Computed values

According to r²SCAN, the (110) surface plane of Nb2SbO6F [Imma, no. 74] (remark: perhaps lowered by a distortion) has a surface energy σ of 0.78 J m-2. At the r²SCAN level, the (211) surface plane of In2GeTe [I-42d, no. 122] shows a surface energy σ of 0.50 J m-2. According to r²SCAN, the (411) surface plane of Cu8Ga [I4/mmm, no. 139] has a surface energy σ of 1.60 J m-2. According to r²SCAN, the (110) surface of BaPt3Si [P4mm] has a surface energy σ of 1.01 J m-2. According to r²SCAN, the (010) surface plane of Ti2TaSn [Cmcm, no. 63] has a surface energy σ of 1.83 J m-2. According to r²SCAN, the (211) surface of Ca4As2S [I-42d] has a surface energy σ of 0.79 J m-2. At the r²SCAN+rVV10 level, the (100) surface plane of MgCdSe2 [P-4m2, no. 115] shows a surface energy σ of 0.56 J m-2. At the r²SCAN level, the (10-10) surface plane of ScGaO3 [P63cm, no. 185] shows a surface energy σ of 1.36 J m-2. According to r²SCAN, the (021) surface plane of ScGeTe4 [Cmc21, no. 36] has a surface energy σ of 0.11 J m-2. At the r²SCAN level, the (100) surface plane of Li6Ti2O7 [C2/c, no. 15] shows a surface energy σ of 0.89 J m-2. According to r²SCAN+rVV10, the (20-1) surface plane of Ga2AlAsSe3 [Cm, no. 8] has a surface energy σ of 0.65 J m-2. At the r²SCAN level, the (010) surface of Cs4Co3F10 [Cmce] shows a surface energy σ of 0.19 J m-2. According to r²SCAN, the (001) surface plane of La5O2NS4 [C2/m, no. 12] has a surface energy σ of 0.67 J m-2. According to r²SCAN, the (100) surface plane of Dy4CoAl [F-43m, no. 216] has a surface energy σ of 1.26 J m-2. According to r²SCAN, the (112) surface of SrAg2Ge2 [I4/mmm] has a surface energy σ of 0.78 J m-2. At the r²SCAN level, the (102) surface plane of FeCoB2 [Pmc21, no. 26] shows a surface energy σ of 2.20 J m-2.